crystal & symmetry & system & functional & result \\
\hline
germanium dibromide (GeBr$_2$) & P6$_3$mc & - & DSH & computed smallest direct gap 3.345 eV \\
corundum-type vanadium sesquioxide & - & +1.12% shear strain between [0001] and [11-20] & DFT (r2SCAN) & mean distance to the nearest neighbour 1.971 Å; shortest distance from V to its first shell of neighbours 1.970 Å; longest distance from V to its first shell of neighbours 2.082 Å \\
Cr3Rh13 & Amm2 & at 16 GPa & WC & computed band gap 0.0 eV \\
ordered Hf$_{0.5}$Zr$_{0.25}$Ti$_{0.25}$Si & Pm & -4.5% uniaxial strain along [100], other dimensions held & revTPSS & density of states within about 0.2 eV of the Fermi level 0.236 states/eV per atom \\